wurtzite CoO in P63mc by r2SCAN+U → ab-plane hole mass 6.4 m₀, effective mass of holes in the c direction 2.0 m₀
SnGeS2 in Pmm2 by r2SCAN meta-GGA → ⟨q$_{Bader}$⟩(Sn) 1.07 e, ⟨q$_{Bader}$⟩(Ge) 0.84 e, ⟨q$_{Bader}$⟩(S) -0.95 e
La$_{2}$CuAl in P2$_{1}$/m by r2SCAN meta-GGA → intensity reflection coefficient at 450 nm 56 %, intensity reflection coefficient at 550 nm 60 %, intensity reflection coefficient at 633 nm 61 %, intensity reflection coefficient at 650 nm 61 %
BaCuZn$_{4}$ in C2/m by r2SCAN meta-GGA → real part of the dielectric function at 633 nm -6.6, imaginary permittivity ε″ at 633 nm 26